{"formula": "amorphous SiO2 with 4.1 OH per nm²", "case": "band of the bend of OH bonded to Si (mixed with the antisymmetric Si-O stretch of OH bonded to Si; the 3rd highest in wavenumber of 3 such; one mode per cell) at the reacting site before the step O-H* + (O)2Hf(C5H5)(NMe2)* → (O)3Hf(C5H5)* + HNMe2 (earlier: HfCp(NMe2)3 binds at O-H and loses NMe2 as HNMe2, then the grafted group loses NMe2 as HNMe2 to another O-H), 1.5 nm² cell", "xc": "rev-vdW-DF2", "remark": "such values missed their lab check in r2SCAN+rVV10; one small patch, and a learned potential made the glass", "harmonic wavenumber [cm-1]": 869}
{"formula": "rhombohedral Bi2Se3", "case": "Ge_Se, on the 6c site with 3 Bi neighbours at a mean 2.85 Å", "xc": "r2SCAN+rVV10", "remark": "this charge state isn't settled", "distance from the Ge atom to its nearest neighbour, Se (charge +4) [Å]": 2.45, "displacement of the Ge atom from the lattice site (charge +4) [Å]": 2.04, "distance from the Ge atom to its nearest neighbour, Se (charge +3) [Å]": 2.55, "displacement of the Ge atom from the lattice site (charge +3) [Å]": 1.47, "distance from the Ge atom to its nearest neighbour, Se (charge 0) [Å]": 2.56, "displacement of the Ge atom from the lattice site (charge 0) [Å]": 0.51}
{"formula": "amorphous In-Zn-O with In:Zn = 1:5", "case": "O atom (bonded to 4 Zn; 3.32 Å from the defect) at interstitial H (charge -1; as H on metal; nearest metals Zn at 1.7 Å, Zn at 1.7 Å, Zn at 1.9 Å, Zn at 3.1 Å and Zn at 3.2 Å)", "xc": "r2SCAN meta-GGA", "remark": "not checked against measurements; a learned potential made the glass; usually not the lowest form at this charge; without the cell's charged background, about 0.2 eV higher per unit of positive charge; with the core hole its sign may differ", "initial-state O 1s binding-energy shift (relative to its element's mean in the defect-free film) [eV]": 0.45, "initial-state O 1s binding-energy shift (relative to the same atom without the defect) [eV]": 0.35}
{"formula": "gas-phase dissociative electron attachment e⁻ + TePh2 → TePh⁻ + Ph", "xc": "B2GP-PLYP-D3(BJ)//ωB97X-D3(BJ)", "remark": "not checked against measurements", "thermochemical threshold energy at 0 K [eV]": 0.72}
{"formula": "GaN", "case": "Ca_Ga-H_i complex, in its lowest form at each charge", "xc": "HSE06 hybrid DFT", "remark": "not checked against measurements", "change in formation energy at a hydrostatic volume change of -1.5% (charge 0) [meV]": 244, "change in formation energy at a hydrostatic volume change of +1.5% (charge 0) [meV]": -240, "change in formation energy at -2% biaxial strain in the (001) plane (charge 0) [meV]": 534, "change in formation energy at +2% biaxial strain in the (001) plane (charge 0) [meV]": -558, "change in formation energy at -1% strain under uniaxial stress along [100] in the most favourable orientation (charge 0) [meV]": 87, "change in formation energy at +1% strain under uniaxial stress along [100] in the most favourable orientation (charge 0) [meV]": -104}
{"formula": "corundum (Al2O3)", "case": "As_Al, net spin 0 μB at charge 0 and 1 μB at charge -1", "xc": "HSE06 hybrid DFT", "remark": "such energies were too low in their lab check", "vertical photoionization energy (electron release from charge -1) [eV]": 4.13, "vertical emission energy if radiative (hole capture at charge -1) [eV]": 3.99}
{"formula": "ordered Hf0.5Zr0.5O2", "sg": "No. 7", "case": "Y_Zr-H_i complex, polar orthorhombic phase, Hf and Zr in alternate (001) planes, charge -1, spin 1/2, about C1 symmetry, nucleus: Zr with 7 O at 2.04 to 2.31 Å, 3.55 Å from the atom with the most spin", "xc": "DD-PBE0 on HSE06 geometries", "remark": "not checked against measurements; this charge is never the stable one", "quadrupole coupling eQVzz/h of ⁹¹Zr [MHz]": 21.5}
{"formula": "CO on Si-terminated HfSi(210) (b < c < a setting)", "xc": "rev-vdW-DF2", "shortest bond from adsorbate C to surface Hf [Å]": 2.14, "shortest bond from adsorbate O to surface Hf [Å]": 2.30, "C-O bond length within the adsorbate [Å]": 1.23}
{"formula": "amorphous indium gallium zinc oxide with an atomic ratio of In:Ga:Zn = 10:1:1", "case": "O atom (bonded to 2 In and 1 Ga; 3.31 Å from the defect) at an O vacancy holding one H (charge -1; as H on metal; the missing O was bonded to 4 In; nearest metals In at 2.0 Å, In at 2.0 Å, In at 2.5 Å, In at 2.5 Å and Zn at 3.4 Å)", "xc": "LAK on r2SCAN geometries", "remark": "such values missed their lab check; a learned potential made the glass; it may ionize in a larger cell; metals trap two of the electrons, and in HSE06 such forms are almost never as stable as charge +1", "quadrupole coupling C_Q of ¹⁷O [MHz]": 3.13}
{"formula": "amorphous InGaZnO4 of low density (4.75 g/cm³)", "case": "O atom (bonded to 1 In, 1 Ga and 1 Zn; 2.74 Å from the defect) at an O vacancy holding two H (charge 0; as two H on metals; the missing O was bonded to 2 In, 1 Ga and 1 Zn; nearest metals In at 2.0 Å, Ga at 2.3 Å, Zn at 2.6 Å, In at 2.6 Å and Zn at 3.5 Å)", "xc": "LAK on r2SCAN geometries", "remark": "such values missed their lab check; a learned potential made the glass; includes a lasting rearrangement of the glass", "quadrupole coupling C_Q of ¹⁷O [MHz]": 4.89}
{"formula": "α-quartz GeO2", "sg": "No. 152", "case": "B_Ge, net spin 1 μB at charge 0 and 0 μB at charge -1", "xc": "HISS", "remark": "this method missed its lab check", "transition level above valence band (0/-1) [eV]": 2.81, "transition level below conduction band (0/-1) [eV]": 4.10}
{"formula": "Zn segregated to the coincidence interface between Ru(0001) and N-terminated wurtzite AlN(000-1)", "case": "one solute atom per 0.76 nm², matched at 4:3 surface cells, rotated by 30°, AlN strained by 0.5% and 0.5%", "xc": "r2SCAN meta-GGA", "remark": "not checked against measurements; an idealized interface, with no sites tried inside the AlN", "free-surface segregation energy from a substitutional site in bulk Ru (negative if bound) (solute on the Ru fracture surface) [eV]": -1.36}
{"formula": "amorphous indium gallium zinc oxide with an atomic ratio of In:Ga:Zn = 2:1:1", "case": "Ga atom (neighbours O at 1.86, 1.87, 1.95, 1.95 and 1.97 Å; nearest metal In at 2.95 Å; 5.31 Å from the defect) at an O vacancy with one H 2.4 Å away (charge 0; as H on metal; the missing O was bonded to 1 In and 2 Ga; the metals nearest to the vacant site are In at 1.8 Å, In at 2.4 Å, Ga at 2.6 Å, Zn at 3.0 Å and Ga at 3.5 Å)", "xc": "HSE06 on r2SCAN geometries", "remark": "not checked against measurements; a learned potential made the glass; this method's Ga and In couplings were 30 to 70% too small in two measured radicals; the isotropic part lacks core polarization; this form is never the stable one in HSE06", "isotropic ⁶⁹Ga hyperfine coupling [MHz]": 25.5, "principal ⁶⁹Ga hyperfine value (smallest in size) [MHz]": 24.1, "principal ⁶⁹Ga hyperfine value (middle in size) [MHz]": 24.4, "principal ⁶⁹Ga hyperfine value (largest in size) [MHz]": 28.1}
{"formula": "fluorinated m-HfO2(-111) at a coverage of 18.3 F atoms nm⁻²", "case": "C atom (bonded to 2 H, C and Al; one of 2 alike) of intact adsorbed AlEt3, coverage 0.76 per nm²", "xc": "HSE06 ΔSCF on r2SCAN+rVV10 geometries", "remark": "not checked against measurements; the surface is metastable, as it has a lower form; partly dissociated, with a bond stretched by over 18%; a bond of the surface opens", "core-level C 1s binding-energy shift (relative to C bonded to 2 H, C and Al in gaseous AlEt3) [eV]": 0.20}
{"formula": "aqueous reaction HOCl + H16OSi10 (SMILES O[SiH]1[SiH]2[SiH2][SiH]3[SiH2][SiH]([SiH2]2)[SiH2][SiH]1[SiH2]3) → HCl + H16O2Si10 (SMILES O[Si]1(O)[SiH]2[SiH2][SiH]3[SiH2][SiH]([SiH2]2)[SiH2][SiH]1[SiH2]3)", "case": "undissociated molecules at 1 mol/L in pure water, no explicit solvent", "xc": "ωB97M-V/SMD//B3LYP-D4", "remark": "checked against only a few measurements", "Gibbs energy of reaction at 25 °C [kJ/mol]": -347.6, "electronic energy of reaction [kJ/mol]": -354.5}
{"formula": "amorphous In-Zn-O with In:Zn = 2:1", "case": "O atom (neighbours In at 2.00 Å (which has 4 O), In at 2.12 Å (6 O), In at 2.16 Å (6 O); 2.0 Å from the defect) at an O vacancy (charge +2; the missing O was bonded to 3 In and 1 Zn; nearest metals In at 2.0 Å, Zn at 2.4 Å, In at 2.5 Å, In at 2.6 Å and Zn at 3.2 Å), 1 eV broadening, energy scale calibrated to ZnO's measured peak", "xc": "r2SCAN with a full core hole", "remark": "not checked against measurements; a learned potential made the glass", "peak cross-section of the O K-edge absorption (1st of 3 peaks) [Mb]": 1.02, "peak cross-section of the O K-edge absorption (2nd of 3 peaks) [Mb]": 0.59, "peak cross-section of the O K-edge absorption (3rd of 3 peaks) [Mb]": 0.58}
{"formula": "the first transition state in the aqueous oxidation of the Si-Si bond of Si(OH)F-Si on an edge of a ten-atom cage cut from silicon and capped with H, as on a (100) face (a cluster model of silicon) by H2O2 with NH3", "case": "3 further explicit waters, etchant at 1 mol/L, its parts already together, multistep oxidation; at this point: Si-O forms and H transfer", "xc": "ωB97M-V/SMD//B3LYP-D4", "Si-Si Wiberg bond order (bond to the leaving group)": 0.92, "intrinsic atomic orbital charge on the central Si [e]": 1.14, "intrinsic atomic orbital charge on the leaving Si [e]": -0.02, "Si-O Wiberg bond order (forming bond)": 0.17}
{"formula": "Na and Al co-doped wurtzite ZnO (25% and 25% of cation sites, respectively)", "case": "stress-free, one quasi-random Zn24Na12Al12O48 cell, uniform polarization reversal through the layered hexagonal structure", "xc": "r2SCAN+rVV10", "remark": "not checked against measurements", "switching barrier [meV per formula unit]": 51.2, "energy of the reversed state relative to the start, with the dopants left in place [meV per formula unit]": -9.8, "spontaneous polarization (half the charge switched along c) [μC/cm²]": 79.1}
{"formula": "the reaction Si3H8* → SiH3SiH2SiH2* + H* on Si-terminated tetragonal MoSi2(112) precovered with 3.6 (Cp) per nm²", "case": "1.65 nm² cell", "xc": "RPBE//rev-vdW-DF2", "remark": "the layer rearranges into a higher form than its reference, and a lower one may exist; the search may have missed a lower arrangement of the layer; the reactant is unbound in this method, so this means little", "activation barrier from the adsorbed reactant [eV]": 1.74}
{"formula": "gas-phase reaction SiHF3 + H2 → SiH2F2 + HF", "xc": "ωB97M-V//ωB97X-D3(BJ)", "remark": "this method missed its lab check on activation energies", "activation enthalpy at 298 K (from separated reactants, singlet path) [kJ/mol]": 253.7}
{"formula": "hexagonal BN", "case": "Al_B-O_N complex, at the measured lattice, charge 0, spin 1/2, about Cs symmetry, nucleus: B with 3 N at 1.47 to 1.51 Å, with the most spin", "xc": "r2SCAN on HSE06 geometries", "quadrupole coupling eQVzz/h of ¹¹B [MHz]": 1.70, "net spin on the atom (in its Voronoi cell) [electrons]": 0.290}
{"formula": "β-phase Si3N4 (0001) surface with areal densities of 6.0 NH2/nm² and 6.0 NH/nm²", "case": "band of the Mo-N stretch of N bonded to Mo and Si (mixed with the twist of NH2 bonded to two Si; Si-N stretch of N bonded to Mo and Si; one mode per cell) at the reacting site after the step N-MoF5* + N2H4 → N-MoF4(NHNH2)* + HF (earlier: MoF6 binds at N-H and loses F as HF; one surface proton had also moved), 1.5 nm² cell", "xc": "rev-vdW-DF2", "remark": "the product may have lower forms", "mean length of the stretching bonds [Å]": 1.779}
{"formula": "amorphous indium gallium zinc oxide with an atomic ratio of In:Ga:Zn = 2:1:3", "case": "Zn atom (bonded to 5 O at 1.95 to 2.14 Å), defect-free, quenched sample 6", "xc": "r2SCAN with semicore states", "remark": "such values missed their lab check; a learned potential made the glass", "quadrupole coupling C_Q of ⁶⁷Zn [MHz]": 9.7}
{"formula": "gas-phase protolysis Sc(MeCp)3 + HCOOH → Sc(HCOO)(MeCp)2 + MeCpH", "case": "MeCpH: 1-methylcyclopentadiene", "xc": "ωB97M-V//ωB97X-D3(BJ)", "Eckart tunneling factor at the highest transition state (100 °C)": 1, "Eckart tunneling factor at the highest transition state (200 °C)": 1, "Eckart tunneling factor at the highest transition state (300 °C)": 1, "Eckart tunneling factor at the highest transition state (400 °C)": 1}